According to Boltzmann equation in r²SCAN+rVV10, with Mo's mass set to 183.8, In2MoN4 (Fd-3m) (temperature: 300, grain: 20, mass of: Mo, mass: 183.8) has an off-diagonal share of the phonon thermal conductivity at 300 K from r2SCAN Boltzmann transport with one atomic species assigned a different mass of 2.75 %, a Γ_4ph/Γ_total of heat-carrying phonons at 300 K (r2SCAN, BTE, mass of one element changed) of 5.8 %, a mean free path above which phonons carry half of the heat at 300 K (Boltzmann transport equation, r²SCAN, altered mass for one element) of 123.0 nm, a r2SCAN phonon thermal conductivity in the a direction at 300 K from Boltzmann transport theory with one element's mass artificially altered of 17.52 W m-1 K-1, a b-direction κph at 300 K from the Peierls–Boltzmann equation at the r²SCAN level, with one element assigned a different atomic mass of 17.52 W m-1 K-1 and a phonon thermal conductivity in the c direction at 300 K from the BTE with r2SCAN force constants and one element assigned a different mass of 17.52 W m-1 K-1.
According to Boltzmann equation in r²SCAN, with Al's mass set to 45, ScAl(BO3)2 (R-3) (temperature: 300, grain: 20, mass of: Al, mass: 45.0) has an off-diagonal share of the phonon thermal conductivity at 300 K from r2SCAN Boltzmann transport with one atomic species assigned a different mass of 2.00 %, a Γ_4ph/Γ_total of heat-carrying phonons at 300 K (r2SCAN, BTE, mass of one element changed) of 3.0 %, a mean free path above which phonons carry half of the heat at 300 K (Boltzmann transport equation, r²SCAN, altered mass for one element) of 42.1 nm, a r2SCAN phonon thermal conductivity in the a direction at 300 K from Boltzmann transport theory with one element's mass artificially altered of 20.32 W m-1 K-1, a b-direction κph at 300 K from the Peierls–Boltzmann equation at the r²SCAN level, with one element assigned a different atomic mass of 20.32 W m-1 K-1 and a phonon thermal conductivity in the c direction at 300 K from the BTE with r2SCAN force constants and one element assigned a different mass of 16.40 W m-1 K-1.
At the Boltzmann equation in r²SCAN, with O's mass set to 32.3 level, PtSn3O8 (Cmmm) (temperature: 300, mass of: O, mass: 32.3) shows an off-diagonal share of the phonon thermal conductivity at 300 K from r2SCAN Boltzmann transport with one atomic species assigned a different mass of 1.06 %, a Γ_4ph/Γ_total of heat-carrying phonons at 300 K (r2SCAN, BTE, mass of one element changed) of 8.0 %, a mean free path above which phonons carry half of the heat at 300 K (Boltzmann transport equation, r²SCAN, altered mass for one element) of 69.5 nm, a r2SCAN phonon thermal conductivity in the a direction at 300 K from Boltzmann transport theory with one element's mass artificially altered of 23.91 W m-1 K-1, a b-direction κph at 300 K from the Peierls–Boltzmann equation at the r²SCAN level, with one element assigned a different atomic mass of 23.09 W m-1 K-1 and a phonon thermal conductivity in the c direction at 300 K from the BTE with r2SCAN force constants and one element assigned a different mass of 38.18 W m-1 K-1.
According to Boltzmann equation in r²SCAN+rVV10, with Hg's mass set to 112.4, BaMgHgSb2 (Pnma) (temperature: 300, mass of: Hg, mass: 112.4) has an off-diagonal share of the phonon thermal conductivity at 300 K from r2SCAN Boltzmann transport with one atomic species assigned a different mass of 26.56 %, a Γ_4ph/Γ_total of heat-carrying phonons at 300 K (r2SCAN, BTE, mass of one element changed) of 19.4 %, a mean free path above which phonons carry half of the heat at 300 K (Boltzmann transport equation, r²SCAN, altered mass for one element) of 8.0 nm, a r2SCAN phonon thermal conductivity in the a direction at 300 K from Boltzmann transport theory with one element's mass artificially altered of 0.34 W m-1 K-1, a b-direction κph at 300 K from the Peierls–Boltzmann equation at the r²SCAN level, with one element assigned a different atomic mass of 0.73 W m-1 K-1 and a phonon thermal conductivity in the c direction at 300 K from the BTE with r2SCAN force constants and one element assigned a different mass of 0.47 W m-1 K-1.
At the Boltzmann equation in r²SCAN, with Si's mass set to 69.7 level, ordered Al2Ge0.5Si0.5As2 (R3m) (temperature: 300, mass of: Si, mass: 69.7) shows an off-diagonal share of the phonon thermal conductivity at 300 K from r2SCAN Boltzmann transport with one atomic species assigned a different mass of 0.25 %, a Γ_4ph/Γ_total of heat-carrying phonons at 300 K (r2SCAN, BTE, mass of one element changed) of 11.6 %, a mean free path above which phonons carry half of the heat at 300 K (Boltzmann transport equation, r²SCAN, altered mass for one element) of 241.5 nm, a r2SCAN phonon thermal conductivity in the a direction at 300 K from Boltzmann transport theory with one element's mass artificially altered of 63.24 W m-1 K-1, a b-direction κph at 300 K from the Peierls–Boltzmann equation at the r²SCAN level, with one element assigned a different atomic mass of 63.24 W m-1 K-1 and a phonon thermal conductivity in the c direction at 300 K from the BTE with r2SCAN force constants and one element assigned a different mass of 43.51 W m-1 K-1.
At the Boltzmann equation in r²SCAN, with Mg's mass set to 65.4 level, MgBe2S3 (Cmc21) (temperature: 300, mass of: Mg, mass: 65.4) shows an off-diagonal share of the phonon thermal conductivity at 300 K from r2SCAN Boltzmann transport with one atomic species assigned a different mass of 1.28 %, a Γ_4ph/Γ_total of heat-carrying phonons at 300 K (r2SCAN, BTE, mass of one element changed) of 5.7 %, a mean free path above which phonons carry half of the heat at 300 K (Boltzmann transport equation, r²SCAN, altered mass for one element) of 279.9 nm, a r2SCAN phonon thermal conductivity in the a direction at 300 K from Boltzmann transport theory with one element's mass artificially altered of 14.94 W m-1 K-1, a b-direction κph at 300 K from the Peierls–Boltzmann equation at the r²SCAN level, with one element assigned a different atomic mass of 16.53 W m-1 K-1 and a phonon thermal conductivity in the c direction at 300 K from the BTE with r2SCAN force constants and one element assigned a different mass of 17.73 W m-1 K-1.
According to Boltzmann equation in r²SCAN+rVV10, with Ag's mass set to 197, Na2AgSb (Cmcm) (temperature: 300, mass of: Ag, mass: 197.0) has an off-diagonal share of the phonon thermal conductivity at 300 K from r2SCAN Boltzmann transport with one atomic species assigned a different mass of 8.11 %, a Γ_4ph/Γ_total of heat-carrying phonons at 300 K (r2SCAN, BTE, mass of one element changed) of 14.4 %, a mean free path above which phonons carry half of the heat at 300 K (Boltzmann transport equation, r²SCAN, altered mass for one element) of 21.5 nm, a r2SCAN phonon thermal conductivity in the a direction at 300 K from Boltzmann transport theory with one element's mass artificially altered of 1.09 W m-1 K-1, a b-direction κph at 300 K from the Peierls–Boltzmann equation at the r²SCAN level, with one element assigned a different atomic mass of 1.07 W m-1 K-1 and a phonon thermal conductivity in the c direction at 300 K from the BTE with r2SCAN force constants and one element assigned a different mass of 1.63 W m-1 K-1.
At the Boltzmann equation in r²SCAN+rVV10, with Be's mass set to 72.6 level, BeGeN2 (P-4m2) (temperature: 300, mass of: Be, mass: 72.6) shows an off-diagonal share of the phonon thermal conductivity at 300 K from r2SCAN Boltzmann transport with one atomic species assigned a different mass of 0.00 %, a Γ_4ph/Γ_total of heat-carrying phonons at 300 K (r2SCAN, BTE, mass of one element changed) of 2.0 %, a mean free path above which phonons carry half of the heat at 300 K (Boltzmann transport equation, r²SCAN, altered mass for one element) of 155.9 nm, a r2SCAN phonon thermal conductivity in the a direction at 300 K from Boltzmann transport theory with one element's mass artificially altered of 81.97 W m-1 K-1, a b-direction κph at 300 K from the Peierls–Boltzmann equation at the r²SCAN level, with one element assigned a different atomic mass of 81.97 W m-1 K-1 and a phonon thermal conductivity in the c direction at 300 K from the BTE with r2SCAN force constants and one element assigned a different mass of 59.61 W m-1 K-1.
At the Boltzmann equation in r²SCAN+rVV10, with Ir's mass set to 114.8 level, IrSiSe3 (P-31m) (temperature: 300, mass of: Ir, mass: 114.8) shows an off-diagonal share of the phonon thermal conductivity at 300 K from r2SCAN Boltzmann transport with one atomic species assigned a different mass of 0.46 %, a Γ_4ph/Γ_total of heat-carrying phonons at 300 K (r2SCAN, BTE, mass of one element changed) of 2.9 %, a mean free path above which phonons carry half of the heat at 300 K (Boltzmann transport equation, r²SCAN, altered mass for one element) of 139.6 nm, a r2SCAN phonon thermal conductivity in the a direction at 300 K from Boltzmann transport theory with one element's mass artificially altered of 32.81 W m-1 K-1, a b-direction κph at 300 K from the Peierls–Boltzmann equation at the r²SCAN level, with one element assigned a different atomic mass of 32.81 W m-1 K-1 and a phonon thermal conductivity in the c direction at 300 K from the BTE with r2SCAN force constants and one element assigned a different mass of 1.67 W m-1 K-1.
According to Boltzmann equation in r²SCAN+rVV10, with S's mass set to 67, 2H-WS2 (P63/mmc) (temperature: 300, mass of: S, mass: 67.0) has an off-diagonal share of the phonon thermal conductivity at 300 K from r2SCAN Boltzmann transport with one atomic species assigned a different mass of 0.04 %, a Γ_4ph/Γ_total of heat-carrying phonons at 300 K (r2SCAN, BTE, mass of one element changed) of 2.4 %, a mean free path above which phonons carry half of the heat at 300 K (Boltzmann transport equation, r²SCAN, altered mass for one element) of 186.4 nm, a r2SCAN phonon thermal conductivity in the a direction at 300 K from Boltzmann transport theory with one element's mass artificially altered of 85.47 W m-1 K-1, a b-direction κph at 300 K from the Peierls–Boltzmann equation at the r²SCAN level, with one element assigned a different atomic mass of 85.47 W m-1 K-1 and a phonon thermal conductivity in the c direction at 300 K from the BTE with r2SCAN force constants and one element assigned a different mass of 3.12 W m-1 K-1.
At the Boltzmann equation in r²SCAN, with Hg's mass set to 112.4 level, HgZn2Sb3 (P21/c) (temperature: 300, mass of: Hg, mass: 112.4) shows an off-diagonal share of the phonon thermal conductivity at 300 K from r2SCAN Boltzmann transport with one atomic species assigned a different mass of 15.98 %, a Γ_4ph/Γ_total of heat-carrying phonons at 300 K (r2SCAN, BTE, mass of one element changed) of 19.4 %, a mean free path above which phonons carry half of the heat at 300 K (Boltzmann transport equation, r²SCAN, altered mass for one element) of 82.4 nm, a r2SCAN phonon thermal conductivity in the a direction at 300 K from Boltzmann transport theory with one element's mass artificially altered of 1.29 W m-1 K-1, a b-direction κph at 300 K from the Peierls–Boltzmann equation at the r²SCAN level, with one element assigned a different atomic mass of 0.72 W m-1 K-1 and a phonon thermal conductivity in the c direction at 300 K from the BTE with r2SCAN force constants and one element assigned a different mass of 1.11 W m-1 K-1.
According to Boltzmann equation in r²SCAN, with Be's mass set to 72, BeTe (F-43m) (temperature: 300, mass of: Be, mass: 72.0) has an off-diagonal share of the phonon thermal conductivity at 300 K from r2SCAN Boltzmann transport with one atomic species assigned a different mass of 0.25 %, a Γ_4ph/Γ_total of heat-carrying phonons at 300 K (r2SCAN, BTE, mass of one element changed) of 9.6 %, a mean free path above which phonons carry half of the heat at 300 K (Boltzmann transport equation, r²SCAN, altered mass for one element) of 101.6 nm, a r2SCAN phonon thermal conductivity in the a direction at 300 K from Boltzmann transport theory with one element's mass artificially altered of 33.09 W m-1 K-1, a b-direction κph at 300 K from the Peierls–Boltzmann equation at the r²SCAN level, with one element assigned a different atomic mass of 33.09 W m-1 K-1 and a phonon thermal conductivity in the c direction at 300 K from the BTE with r2SCAN force constants and one element assigned a different mass of 33.09 W m-1 K-1.
According to Boltzmann equation in r²SCAN+rVV10, with I's mass set to 35.5, Zn2SbI (I-42d) (temperature: 300, mass of: I, mass: 35.5) has an off-diagonal share of the phonon thermal conductivity at 300 K from r2SCAN Boltzmann transport with one atomic species assigned a different mass of 16.75 %, a Γ_4ph/Γ_total of heat-carrying phonons at 300 K (r2SCAN, BTE, mass of one element changed) of 26.7 %, a mean free path above which phonons carry half of the heat at 300 K (Boltzmann transport equation, r²SCAN, altered mass for one element) of 26.3 nm, a r2SCAN phonon thermal conductivity in the a direction at 300 K from Boltzmann transport theory with one element's mass artificially altered of 0.88 W m-1 K-1, a b-direction κph at 300 K from the Peierls–Boltzmann equation at the r²SCAN level, with one element assigned a different atomic mass of 0.88 W m-1 K-1 and a phonon thermal conductivity in the c direction at 300 K from the BTE with r2SCAN force constants and one element assigned a different mass of 0.97 W m-1 K-1.
According to Boltzmann equation in r²SCAN+rVV10, with Al's mass set to 114.8, AlTe (P63/mmc) (temperature: 300, mass of: Al, mass: 114.8) has an off-diagonal share of the phonon thermal conductivity at 300 K from r2SCAN Boltzmann transport with one atomic species assigned a different mass of 0.24 %, a Γ_4ph/Γ_total of heat-carrying phonons at 300 K (r2SCAN, BTE, mass of one element changed) of 13.5 %, a mean free path above which phonons carry half of the heat at 300 K (Boltzmann transport equation, r²SCAN, altered mass for one element) of 136.0 nm, a r2SCAN phonon thermal conductivity in the a direction at 300 K from Boltzmann transport theory with one element's mass artificially altered of 14.32 W m-1 K-1, a b-direction κph at 300 K from the Peierls–Boltzmann equation at the r²SCAN level, with one element assigned a different atomic mass of 14.32 W m-1 K-1 and a phonon thermal conductivity in the c direction at 300 K from the BTE with r2SCAN force constants and one element assigned a different mass of 1.43 W m-1 K-1.
According to Boltzmann equation in r²SCAN+rVV10, with S's mass set to 96, InIr3S6 (I41/amd) (temperature: 300, mass of: S, mass: 96.0) has an off-diagonal share of the phonon thermal conductivity at 300 K from r2SCAN Boltzmann transport with one atomic species assigned a different mass of 2.00 %, a Γ_4ph/Γ_total of heat-carrying phonons at 300 K (r2SCAN, BTE, mass of one element changed) of 2.0 %, a mean free path above which phonons carry half of the heat at 300 K (Boltzmann transport equation, r²SCAN, altered mass for one element) of 152.8 nm, a r2SCAN phonon thermal conductivity in the a direction at 300 K from Boltzmann transport theory with one element's mass artificially altered of 12.10 W m-1 K-1, a b-direction κph at 300 K from the Peierls–Boltzmann equation at the r²SCAN level, with one element assigned a different atomic mass of 12.10 W m-1 K-1 and a phonon thermal conductivity in the c direction at 300 K from the BTE with r2SCAN force constants and one element assigned a different mass of 9.15 W m-1 K-1.
At the Boltzmann equation in r²SCAN, with As's mass set to 12 level, BC2As (I-42d) (temperature: 300, grain: 20, mass of: As, mass: 12.0) shows an off-diagonal share of the phonon thermal conductivity at 300 K from r2SCAN Boltzmann transport with one atomic species assigned a different mass of 0.00 %, a Γ_4ph/Γ_total of heat-carrying phonons at 300 K (r2SCAN, BTE, mass of one element changed) of 1.0 %, a mean free path above which phonons carry half of the heat at 300 K (Boltzmann transport equation, r²SCAN, altered mass for one element) of 288.6 nm, a r2SCAN phonon thermal conductivity in the a direction at 300 K from Boltzmann transport theory with one element's mass artificially altered of 388.00 W m-1 K-1, a b-direction κph at 300 K from the Peierls–Boltzmann equation at the r²SCAN level, with one element assigned a different atomic mass of 388.00 W m-1 K-1 and a phonon thermal conductivity in the c direction at 300 K from the BTE with r2SCAN force constants and one element assigned a different mass of 374.53 W m-1 K-1.
According to Boltzmann equation in r²SCAN, with O's mass set to 32, La2O2Te (I4/mmm) (temperature: 300, mass of: O, mass: 32.0) has an off-diagonal share of the phonon thermal conductivity at 300 K from r2SCAN Boltzmann transport with one atomic species assigned a different mass of 1.34 %, a Γ_4ph/Γ_total of heat-carrying phonons at 300 K (r2SCAN, BTE, mass of one element changed) of 12.9 %, a mean free path above which phonons carry half of the heat at 300 K (Boltzmann transport equation, r²SCAN, altered mass for one element) of 21.1 nm, a r2SCAN phonon thermal conductivity in the a direction at 300 K from Boltzmann transport theory with one element's mass artificially altered of 9.19 W m-1 K-1, a b-direction κph at 300 K from the Peierls–Boltzmann equation at the r²SCAN level, with one element assigned a different atomic mass of 9.19 W m-1 K-1 and a phonon thermal conductivity in the c direction at 300 K from the BTE with r2SCAN force constants and one element assigned a different mass of 3.52 W m-1 K-1.
At the Boltzmann equation in r²SCAN+rVV10, with Ba's mass set to 226 level, Ba2AuP (Fm-3m) (temperature: 300, mass of: Ba, mass: 226.0) shows an off-diagonal share of the phonon thermal conductivity at 300 K from r2SCAN Boltzmann transport with one atomic species assigned a different mass of 6.69 %, a Γ_4ph/Γ_total of heat-carrying phonons at 300 K (r2SCAN, BTE, mass of one element changed) of 24.0 %, a mean free path above which phonons carry half of the heat at 300 K (Boltzmann transport equation, r²SCAN, altered mass for one element) of 7.9 nm, a r2SCAN phonon thermal conductivity in the a direction at 300 K from Boltzmann transport theory with one element's mass artificially altered of 1.20 W m-1 K-1, a b-direction κph at 300 K from the Peierls–Boltzmann equation at the r²SCAN level, with one element assigned a different atomic mass of 1.20 W m-1 K-1 and a phonon thermal conductivity in the c direction at 300 K from the BTE with r2SCAN force constants and one element assigned a different mass of 1.20 W m-1 K-1.
According to Boltzmann equation in r²SCAN+rVV10, with Sc's mass set to 175, Sc2HfS5 (C2/m) (temperature: 300, mass of: Sc, mass: 175.0) has an off-diagonal share of the phonon thermal conductivity at 300 K from r2SCAN Boltzmann transport with one atomic species assigned a different mass of 2.00 %, a Γ_4ph/Γ_total of heat-carrying phonons at 300 K (r2SCAN, BTE, mass of one element changed) of 7.0 %, a mean free path above which phonons carry half of the heat at 300 K (Boltzmann transport equation, r²SCAN, altered mass for one element) of 70.5 nm, a r2SCAN phonon thermal conductivity in the a direction at 300 K from Boltzmann transport theory with one element's mass artificially altered of 2.87 W m-1 K-1, a b-direction κph at 300 K from the Peierls–Boltzmann equation at the r²SCAN level, with one element assigned a different atomic mass of 8.26 W m-1 K-1 and a phonon thermal conductivity in the c direction at 300 K from the BTE with r2SCAN force constants and one element assigned a different mass of 5.86 W m-1 K-1.
At the Boltzmann equation in r²SCAN+rVV10, with Pt's mass set to 58.7 level, PtSiS (P213) (temperature: 300, mass of: Pt, mass: 58.7) shows an off-diagonal share of the phonon thermal conductivity at 300 K from r2SCAN Boltzmann transport with one atomic species assigned a different mass of 0.00 %, a Γ_4ph/Γ_total of heat-carrying phonons at 300 K (r2SCAN, BTE, mass of one element changed) of 3.0 %, a mean free path above which phonons carry half of the heat at 300 K (Boltzmann transport equation, r²SCAN, altered mass for one element) of 112.8 nm, a r2SCAN phonon thermal conductivity in the a direction at 300 K from Boltzmann transport theory with one element's mass artificially altered of 42.18 W m-1 K-1, a b-direction κph at 300 K from the Peierls–Boltzmann equation at the r²SCAN level, with one element assigned a different atomic mass of 42.18 W m-1 K-1 and a phonon thermal conductivity in the c direction at 300 K from the BTE with r2SCAN force constants and one element assigned a different mass of 42.18 W m-1 K-1.
According to Boltzmann equation in r²SCAN, with Ca's mass set to 207.2, Tl2Ca2Pb2Mg3Ge4S16 (I-42d) (temperature: 300, mass of: Ca, mass: 207.2) has an off-diagonal share of the phonon thermal conductivity at 300 K from r2SCAN Boltzmann transport with one atomic species assigned a different mass of 47.48 %, a Γ_4ph/Γ_total of heat-carrying phonons at 300 K (r2SCAN, BTE, mass of one element changed) of 15.2 %, a mean free path above which phonons carry half of the heat at 300 K (Boltzmann transport equation, r²SCAN, altered mass for one element) of 33.2 nm, a r2SCAN phonon thermal conductivity in the a direction at 300 K from Boltzmann transport theory with one element's mass artificially altered of 0.47 W m-1 K-1, a b-direction κph at 300 K from the Peierls–Boltzmann equation at the r²SCAN level, with one element assigned a different atomic mass of 0.47 W m-1 K-1 and a phonon thermal conductivity in the c direction at 300 K from the BTE with r2SCAN force constants and one element assigned a different mass of 0.54 W m-1 K-1.
At the Boltzmann equation in r²SCAN+rVV10, with Li's mass set to 23 level, LiScS2 (P3m1) (temperature: 300, grain: 20, mass of: Li, mass: 23.0) shows an off-diagonal share of the phonon thermal conductivity at 300 K from r2SCAN Boltzmann transport with one atomic species assigned a different mass of 2.13 %, a Γ_4ph/Γ_total of heat-carrying phonons at 300 K (r2SCAN, BTE, mass of one element changed) of 10.7 %, a mean free path above which phonons carry half of the heat at 300 K (Boltzmann transport equation, r²SCAN, altered mass for one element) of 43.9 nm, a r2SCAN phonon thermal conductivity in the a direction at 300 K from Boltzmann transport theory with one element's mass artificially altered of 9.22 W m-1 K-1, a b-direction κph at 300 K from the Peierls–Boltzmann equation at the r²SCAN level, with one element assigned a different atomic mass of 9.22 W m-1 K-1 and a phonon thermal conductivity in the c direction at 300 K from the BTE with r2SCAN force constants and one element assigned a different mass of 3.83 W m-1 K-1.
At the Boltzmann equation in r²SCAN, with Zn's mass set to 112.4 level, ordered Cd0.75Zn0.25Se (P-43m) (temperature: 300, mass of: Zn, mass: 112.4) shows an off-diagonal share of the phonon thermal conductivity at 300 K from r2SCAN Boltzmann transport with one atomic species assigned a different mass of 2.43 %, a Γ_4ph/Γ_total of heat-carrying phonons at 300 K (r2SCAN, BTE, mass of one element changed) of 30.9 %, a mean free path above which phonons carry half of the heat at 300 K (Boltzmann transport equation, r²SCAN, altered mass for one element) of 169.2 nm, a r2SCAN phonon thermal conductivity in the a direction at 300 K from Boltzmann transport theory with one element's mass artificially altered of 6.86 W m-1 K-1, a b-direction κph at 300 K from the Peierls–Boltzmann equation at the r²SCAN level, with one element assigned a different atomic mass of 6.86 W m-1 K-1 and a phonon thermal conductivity in the c direction at 300 K from the BTE with r2SCAN force constants and one element assigned a different mass of 6.86 W m-1 K-1.
According to Boltzmann equation in r²SCAN+rVV10, with V's mass set to 181, sulvanite-type Cu3VTe4 (P-43m) (temperature: 300, mass of: V, mass: 181.0) has an off-diagonal share of the phonon thermal conductivity at 300 K from r2SCAN Boltzmann transport with one atomic species assigned a different mass of 1.00 %, a Γ_4ph/Γ_total of heat-carrying phonons at 300 K (r2SCAN, BTE, mass of one element changed) of 9.0 %, a mean free path above which phonons carry half of the heat at 300 K (Boltzmann transport equation, r²SCAN, altered mass for one element) of 90.5 nm, a r2SCAN phonon thermal conductivity in the a direction at 300 K from Boltzmann transport theory with one element's mass artificially altered of 5.78 W m-1 K-1, a b-direction κph at 300 K from the Peierls–Boltzmann equation at the r²SCAN level, with one element assigned a different atomic mass of 5.78 W m-1 K-1 and a phonon thermal conductivity in the c direction at 300 K from the BTE with r2SCAN force constants and one element assigned a different mass of 5.78 W m-1 K-1.